Simulation summary

Ca2Ag3Sn2 (space group C2/m)
functional: r2SCAN
remark: metallic, and in good metals electrons carry most of the heat
ratio of bulk modulus to shear modulus: 2.20
speed of longitudinal sound waves: 3.78 km/s
transverse sound velocity: 2.01 km/s
average acoustic velocity: 2.25 km/s
Debye temperature θD: 232 K
lower limit of lattice thermal conductivity: 0.52 W/(m K)

strontium palladium gallium germanide (Sr2Pd3Ga4Ge) (space group P-4m2, #115)
functional: r2SCAN
width of the photon-energy range with hyperbolic dispersion: 0.00 eV
mean imaginary dielectric constant ε₂ due to interband transitions at wavelengths of 800 to 2500 nm: 41